DFT results

With PBEsol+D3, we obtain for the (001) surface of Li4NF [I4_1/a, no. 88] (film thickness 9.8 Å) a surface formation energy of 1.21 J/m2.